Simulation summary

α-cristobalite SiO2(101) with 4.9 single silanols per nm², band of the antisymmetric Si-C stretch of CH3 bonded to Si (mixed with the motion of the slab's own bonds; rock of CH3 bonded to Si; 2 modes per cell) at the reacting site before the step O-SiMe3* + AlMe3 → O-AlMe2* + SiMe4 (earlier: SiMe3(NMe2) binds at O-H and loses NMe2 as HNMe2), 1.6 nm² cell; r²SCAN+rVV10; average bond length for the stretching mode 1.859 Å; bond-projected interatomic force constant in Cartesian coordinates 15.3 eV/Å²